First-principles data

crystal & system & theory & remark & result \\
\hline
the reaction cyclo[C(CHCH)CCHCHCHCH]* + O* → cyclo[C(CHCH)CCCHCHCH]* + OH* on Mo(321) & - & r2SCAN+rVV10//rev-vdW-DF2 & not checked against measurements & ΔE of reaction with adsorbates at infinite separation -0.20 eV \\
O–H bond scission in adsorbed OH on Ir(111) with an O precoverage of 9.7 × 10^14 cm⁻² & cell cross-section 1.03 nm^2 & rev-vdW-DF2 & not checked against measurements; the layer rearranges into a higher form than its reference, and a lower one may exist; the search may have missed a lower arrangement of the layer & ΔE of reaction with adsorbates at infinite separation 0.85 eV \\
reaction NH* + O* → OH* + N* on Si-terminated C54-TiSi2(111) & - & RPBE//rev-vdW-DF2 & not checked against measurements & ΔE of reaction with adsorbates at infinite separation 0.39 eV \\
a-SiO$_{2}$ slab with 4.1 surface OH per nm² & reaction [C2H3O2]* + Ru(C6H6)(chd) → [C2H3O2]Ru(C6H6)* + chd (Ru(C6H6)(chd) = (benzene)(1,3-cyclohexadiene)ruthenium) at a full inhibitor layer of acetic acid (bound by AcOH + OH* → C2H3O2* + H2O; 3.4 per nm²), simulation cell cross-section 1.45 nm² & HSE06-D3(BJ)//r2SCAN+rVV10 & not checked against measurements; one patch of a glass that a learned potential made; the slab has a lower form & ΔE, separated reactants → separated products 2.83 eV \\
process Ti(NH$_{3}$)Br$_{4}$(a) → Ti(HBr)(NH$_{2}$)Br$_{3}$(a) at the N/Ti-terminated TiN(100) surface & - & optB88-vdW//rev-vdW-DF2 & this method puts whole depositions too far uphill; a bond is so stretched that an adsorbate may be little more than its pieces & ΔE of reaction with adsorbates at infinite separation 1.33 eV \\
bare Ru(0001) & reaction MoO2Cl2 → MoO2Cl* + Cl* at a full inhibitor layer of (dimethylamino)trimethylsilane (bound by SiMe3(NMe2) → SiC5H14N* + ½ H2; 1.9 per nm²), 1.57 nm² cell & optB88-vdW//r2SCAN+rVV10 & not checked against measurements; the inhibitors move aside, over an unknown barrier & final-state energy with products adsorbed, relative to reactants at infinite separation -2.65 eV \\
a-Al$_{2}$O$_{3}$ slab with 7.2 surface OH per nm² & reaction O-H* + HfCl4 → O-HfCl3* + HCl, simulation cell cross-section 1.11 nm² & r2SCAN+rVV10 & not checked against measurements; one patch of a glass that a learned potential made; other bonds change too; the slab has a lower form & final-state energy with products adsorbed, relative to reactants at infinite separation -1.71 eV; ΔE, separated reactants → separated products -1.43 eV; energy cost of desorbing the volatile by-product 0.29 eV \\
PF$_{2}$* → PF* + F* on Rh(111) & - & RPBE//rev-vdW-DF2 & not checked against measurements & ΔE of reaction with adsorbates at infinite separation 0.52 eV \\
germanium (100)-(2×1) with a single chlorine on each dimer atom & etch step (*Ge)2GeCl2 → the surface without it + GeCl2(g) (GeCl2 leaving; once the site has reacted with 1 Cl2), 1.28 nm^2 surface supercell & RPBE//r2SCAN+rVV10 & not checked against measurements; includes the strain of a crowded layer & surface reaction energy before product desorption -0.46 eV \\
CH$_{3}$CHCHC* → CH$_{2}$CHCHC* + H* on W(110) & - & RPBE//rev-vdW-DF2 & not checked against measurements & ΔE of reaction with adsorbates at infinite separation -0.56 eV \\
Langmuir–Hinshelwood step HCl* + O* → OH* + Cl* on Si-terminated NiSi$_{2}$(111) & - & RPBE//rev-vdW-DF2 & not checked against measurements & ΔE of reaction with adsorbates at infinite separation -1.99 eV \\
a-MoO$_{3}$ surface (4.1 OH nm⁻²) representing the native oxide of molybdenum & reaction O-H* + Ru(tmm)(CO)3 → O-Ru(CO)3(tmm·H)* (Ru(tmm)(CO)3 = tricarbonyl(trimethylenemethane)ruthenium) at a full inhibitor layer of (dimethylamino)trimethylsilane (bound by SiMe3(NMe2) + H* → SiC3H9* + C2H7N; 2.7 per nm²), simulation cell cross-section 1.46 nm² & rev-vdW-DF2//r2SCAN+rVV10 & not checked against measurements; a surface atom is drawn up, over an unknown barrier; one patch of a glass that a learned potential made & final-state energy with products adsorbed, relative to reactants at infinite separation 0.18 eV \\